## PbCdS2 (lead cadmium sulfide) in R-3m, rhombohedral, (10-10) surface plane, 5.8 Å film
PBE+D3(BJ) results
remark: doubtful: it includes the strain energy of another functional's geometry
surface energy per unit area: 0.70 J/m^2

## WTiO4 (tungsten titanium oxide) in Imm2, orthorhombic, (100) surface plane, 8.0 Å film
DFT-PBEsol results
surface energy per unit area: 0.60 J/m^2

## NiAl6 intermetallic in R-3m, rhombohedral, (11-20) surface plane, 4.2 Å film
DFT (LDA) results
remark: doubtful: it includes the strain energy of another functional's geometry
surface energy per unit area: 1.39 J/m^2

## AlCu in P4/mmm, (110) surface, 7.9 Å film
PET-OMat-S (machine-learned potential) results
surface energy per unit area: 1.22 J/m^2

## WIrO4 (tungsten iridium oxide) in Cmmm, orthorhombic, (100) surface plane, 9.8 Å film
CHGNet 0.3.0 (machine-learned potential) results
surface energy per unit area: 0.85 J/m^2

## 4H-zinc(II) sulfide in P63mc, hexagonal, (10-10) surface plane, 16.7 Å film
DFT-PBE results
surface energy per unit area: 0.52 J/m^2

## α-cristobalite SiO2 in P43212, (001) surface, 8.8 Å film
MACE-MPA-0 (machine-learned potential) results
surface energy per unit area: 1.90 J/m^2
observed: SiO2 (phase not stated): mean surface energy = 0.287 J/m² (surface free energy in vacuo)

## SnGeO4 in Pmn21, orthorhombic, (100) surface plane, 4.6 Å film
MACE-MPA-0 (machine-learned potential) results
surface energy per unit area: 1.46 J/m^2

## HfPdSi in Pnma, (001) surface, 11.4 Å film
PET-MAD-S 1.6 (machine-learned potential) results
surface energy per unit area: 2.54 J/m^2

## delafossite CuRhO2 in R-3m, rhombohedral, (11-20) surface plane, 6.1 Å film
DFT-PBEsol results
surface energy per unit area: 1.36 J/m^2

## PtNi3 intermetallic in C2/c, monoclinic, (001) surface plane, 3.7 Å film
PET-OMat-S (machine-learned potential) results
surface energy per unit area: 2.12 J/m^2

## Ta2W3Mo in Cmm2, (010) surface, 4.5 Å film
EAM (force field) results
surface energy per unit area: 2.28 J/m^2

## indium monobismuthide in P4/nmm, tetragonal, (100) surface plane, 12.2 Å film
DFT-PBE results
remark: doubtful: it includes the strain energy of another functional's geometry
surface energy per unit area: 0.35 J/m^2

## CuAl4 intermetallic in Immm, orthorhombic, (001) surface plane, 7.0 Å film
RPBE+D3 results
remark: doubtful: it includes the strain energy of another functional's geometry
surface energy per unit area: 1.18 J/m^2

## Al5PAs3Sb in Cm, monoclinic, (010) surface plane, 6.1 Å film
r2SCAN+D3(BJ) results
remark: doubtful: it includes the strain energy of another functional's geometry
surface energy per unit area: 1.00 J/m^2

## VMoN2 (vanadium molybdenum nitride) in P63/mmc, hexagonal, (10-10) surface plane, 7.3 Å film
DFT-r2SCAN results
remark: doubtful: it includes the strain energy of another functional's geometry
surface energy per unit area: 2.78 J/m^2

## hafnium zirconate in I41/a, tetragonal, (110) surface plane, 5.4 Å film
RPBE results
remark: doubtful: it includes the strain energy of another functional's geometry
surface energy per unit area: 1.28 J/m^2

## PdNi intermetallic in R-3m, rhombohedral, (10-10) surface plane, 3.8 Å film
MACE-MPA-0 (machine-learned potential) results
surface energy per unit area: 1.64 J/m^2

## ZrTiSi4 (zirconium titanium silicide) in F222, orthorhombic, (110) surface plane, 6.4 Å film
MACE-MPA-0 (machine-learned potential) results
surface energy per unit area: 1.93 J/m^2

## CaSiGe in R3m, rhombohedral, (11-20) surface plane, 7.8 Å film
r2SCAN+D3(BJ) results
remark: doubtful: it includes the strain energy of another functional's geometry
surface energy per unit area: 1.19 J/m^2

## NiAs-type nickel bismuthide, (10-10) surface plane, 10.9 Å film
MACE-MPA-0 (machine-learned potential) results
surface energy per unit area: 0.70 J/m^2

## LaPd2In intermetallic in P63/mmc, hexagonal, (10-10) surface plane, 12.0 Å film
DFT-PBEsol results
surface energy per unit area: 1.40 J/m^2

## NiIn2 in I4/mcm, (101) surface, 4.2 Å film
SevenNet-l3i5 (machine-learned potential) results
surface energy per unit area: 0.56 J/m^2

## GaInN2 in R-3m, (10-10) surface, 3.6 Å film
PET-MAD-S 1.6+D3(BJ) (machine-learned potential) results
surface energy per unit area: 2.08 J/m^2